Computed values

crystal & space group & theory & result \\
\hline
Li$_2$V(AsO$_4$)(CO$_3$) & P2$_1$/m, No. 11 & r2SCAN & mean Bader atomic volume of lithium 3.6 Å3; mean Bader atomic volume of vanadium 8.1 Å3; mean Bader atomic volume of carbon 3.5 Å3; mean Bader atomic volume of arsenic 7.5 Å3; mean Bader atomic volume of oxygen 16.0 Å3 \\
Pd-Cu-Zn compound PdCu$_2$Zn$_2$ & Immm, No. 71 & r2SCAN & mean Bader atomic volume of palladium 16.8 Å3; mean Bader atomic volume of copper 12.2 Å3; mean Bader atomic volume of zinc 11.9 Å3 \\
IrTeI & P2$_1$/m, No. 11 & r2SCAN+rVV10 & mean Bader atomic volume of iridium 20.2 Å3; mean Bader atomic volume of tellurium 30.3 Å3; mean Bader atomic volume of iodine 33.2 Å3 \\
Zr-Co-Al compound Zr$_2$Co$_3$Al & P6$_3$/mmc, No. 194 & r2SCAN & mean Bader atomic volume of zirconium 14.2 Å3; mean Bader atomic volume of cobalt 16.7 Å3; mean Bader atomic volume of aluminum 8.5 Å3 \\
ordered Hf$_{0.75}$Zr$_{0.25}$Ir$_3$ & P4/mmm, No. 123 & r2SCAN & mean Bader atomic volume of hafnium 10.8 Å3; mean Bader atomic volume of zirconium 10.9 Å3; mean Bader atomic volume of iridium 16.9 Å3 \\
Fe-Ni-Ir compound FeNiIr$_2$ & I4/mmm, No. 139 & r2SCAN & mean Bader atomic volume of iron 9.2 Å3; mean Bader atomic volume of nickel 9.8 Å3; mean Bader atomic volume of iridium 16.2 Å3 \\
Mg-Cu-Ga compound MgCuGa$_2$ & R3m, No. 160 & r2SCAN & mean Bader atomic volume of magnesium 6.7 Å3; mean Bader atomic volume of copper 18.3 Å3; mean Bader atomic volume of gallium 21.5 Å3 \\
C$_{18}$H$_{18}$OSi & P2$_1$, No. 4 & r2SCAN+rVV10 & mean Bader atomic volume of hydrogen 7.0 Å3; mean Bader atomic volume of silicon 4.9 Å3; mean Bader atomic volume of carbon 11.4 Å3; mean Bader atomic volume of oxygen 14.0 Å3 \\
Y$_4$GaSnN (yttrium gallium tin nitride) & Cmcm, No. 63 & r2SCAN & mean Bader atomic volume of yttrium 17.2 Å3; mean Bader atomic volume of gallium 41.0 Å3; mean Bader atomic volume of tin 45.0 Å3; mean Bader atomic volume of nitrogen 15.4 Å3 \\
SrZnIrO$_5$ (strontium zinc iridium oxide) & C2/c, No. 15 & r2SCAN & mean Bader atomic volume of strontium 16.5 Å3; mean Bader atomic volume of zinc 10.7 Å3; mean Bader atomic volume of iridium 10.6 Å3; mean Bader atomic volume of oxygen 13.3 Å3 \\
CaNi$_2$O$_4$ (calcium nickel oxide) & Pnma, No. 62 & r2SCAN+U & mean Bader atomic volume of calcium 10.4 Å3; mean Bader atomic volume of nickel 7.7 Å3; mean Bader atomic volume of oxygen 10.8 Å3 \\
AlRuO$_4$ (aluminum ruthenium oxide) & P2$_1$/c, No. 14 & r2SCAN & mean Bader atomic volume of aluminum 3.2 Å3; mean Bader atomic volume of ruthenium 9.6 Å3; mean Bader atomic volume of oxygen 11.5 Å3 \\
Ba$_{10}$As$_4$O$_3$ & I4/mmm, No. 139 & r2SCAN+rVV10 & mean Bader atomic volume of barium 28.4 Å3; mean Bader atomic volume of arsenic 47.5 Å3; mean Bader atomic volume of oxygen 14.8 Å3 \\
C$_{11}$H$_{21}$NO$_7$ & P2$_1$, No. 4 & r2SCAN+rVV10 & mean Bader atomic volume of carbon 7.1 Å3; mean Bader atomic volume of hydrogen 5.2 Å3; mean Bader atomic volume of oxygen 16.9 Å3; mean Bader atomic volume of nitrogen 12.1 Å3 \\
Ca$_6$ZrSe$_8$ (calcium zirconium selenide) & Fm$\bar{3}$m, No. 225 & r2SCAN+rVV10 & mean Bader atomic volume of calcium 13.7 Å3; mean Bader atomic volume of zirconium 13.6 Å3; mean Bader atomic volume of selenium 38.0 Å3 \\
RbLaCdS$_3$ (rubidium lanthanum cadmium sulfide) & Cmcm, No. 63 & r2SCAN+rVV10 & mean Bader atomic volume of rubidium 28.8 Å3; mean Bader atomic volume of lanthanum 21.1 Å3; mean Bader atomic volume of cadmium 19.3 Å3; mean Bader atomic volume of sulfur 34.7 Å3 \\
TlTiF5 & Imma & r2SCAN & mean Bader atomic volume of thallium 29.6 Å3; mean Bader atomic volume of titanium 6.5 Å3; mean Bader atomic volume of fluorine 15.7 Å3 \\
Cs$_2$K$_3$TlCl$_6$ (cesium potassium thallium chloride) & C2/m, No. 12 & r2SCAN+rVV10 & mean Bader atomic volume of cesium 38.2 Å3; mean Bader atomic volume of potassium 21.8 Å3; mean Bader atomic volume of thallium 34.4 Å3; mean Bader atomic volume of chlorine 38.2 Å3 \\
C6H4AgNO2 & P21/c & r2SCAN+rVV10 & mean Bader atomic volume of silver 19.9 Å3; mean Bader atomic volume of carbon 8.8 Å3; mean Bader atomic volume of oxygen 15.2 Å3; mean Bader atomic volume of nitrogen 12.2 Å3; mean Bader atomic volume of hydrogen 5.5 Å3 \\
Mg-Ni-Ga compound MgNi$_3$Ga$_2$ & P6$_3$/mmc, No. 194 & r2SCAN & mean Bader atomic volume of magnesium 5.4 Å3; mean Bader atomic volume of nickel 14.6 Å3; mean Bader atomic volume of gallium 14.2 Å3 \\
Sr-Ag-Zn compound SrAg$_9$Zn$_2$ & I4$_1$/amd, No. 141 & r2SCAN & mean Bader atomic volume of strontium 20.0 Å3; mean Bader atomic volume of silver 19.9 Å3; mean Bader atomic volume of zinc 14.3 Å3 \\
Nb2WZn & P4/mmm & r2SCAN & mean Bader atomic volume of niobium 15.3 Å3; mean Bader atomic volume of tungsten 19.5 Å3; mean Bader atomic volume of zinc 15.8 Å3 \\
Rb$_2$PbSbH & P2$_1$/m, No. 11 & r2SCAN+rVV10 & mean Bader atomic volume of rubidium 31.9 Å3; mean Bader atomic volume of lead 40.2 Å3; mean Bader atomic volume of antimony 50.8 Å3; mean Bader atomic volume of hydrogen 22.7 Å3 \\
Mg$_3$Co$_4$Si$_4$ (magnesium cobalt silicide) & I$\bar{4}$3m, No. 217 & r2SCAN & mean Bader atomic volume of magnesium 6.4 Å3; mean Bader atomic volume of cobalt 16.7 Å3; mean Bader atomic volume of silicon 18.6 Å3 \\
CsCl-type ScRu & - & r2SCAN & mean Bader atomic volume of scandium 10.0 Å3; mean Bader atomic volume of ruthenium 22.6 Å3 \\
Zr-Pd-Al compound ZrPd$_8$Al$_2$ & C2/m, No. 12 & r2SCAN & mean Bader atomic volume of zirconium 12.5 Å3; mean Bader atomic volume of palladium 17.7 Å3; mean Bader atomic volume of aluminum 6.3 Å3 \\
Sr-Ir-Ga compound Sr$_3$Ir$_2$Ga$_3$ & Cmcm, No. 63 & r2SCAN & mean Bader atomic volume of strontium 20.5 Å3; mean Bader atomic volume of iridium 30.6 Å3; mean Bader atomic volume of gallium 24.1 Å3 \\
CaCr(PO4)2 & P-3 & r2SCAN+U & mean Bader atomic volume of calcium 12.8 Å3; mean Bader atomic volume of chromium 6.6 Å3; mean Bader atomic volume of phosphorus 2.8 Å3; mean Bader atomic volume of oxygen 13.9 Å3 \\
CsRbAl$_2$F$_8$ (cesium rubidium aluminum fluoride) & R$\bar{3}$, No. 148 & r2SCAN & mean Bader atomic volume of cesium 37.0 Å3; mean Bader atomic volume of rubidium 27.1 Å3; mean Bader atomic volume of aluminum 3.5 Å3; mean Bader atomic volume of fluorine 19.1 Å3 \\
EuAu$_2$AlSi (europium gold aluminum silicide) & P4/nmm, No. 129 & r2SCAN & mean Bader atomic volume of europium 19.1 Å3; mean Bader atomic volume of gold 27.7 Å3; mean Bader atomic volume of aluminum 9.0 Å3; mean Bader atomic volume of silicon 15.5 Å3 \\
Tl$_2$AgCaCl$_5$ (thallium silver calcium chloride) & Cmc2$_1$, No. 36 & r2SCAN+rVV10 & mean Bader atomic volume of thallium 29.6 Å3; mean Bader atomic volume of silver 21.8 Å3; mean Bader atomic volume of calcium 13.2 Å3; mean Bader atomic volume of chlorine 29.8 Å3 \\
NiNb$_3$Se$_6$ (nickel niobium selenide) & P6$_3$22, No. 182 & r2SCAN & mean Bader atomic volume of nickel 11.2 Å3; mean Bader atomic volume of niobium 14.3 Å3; mean Bader atomic volume of selenium 24.2 Å3 \\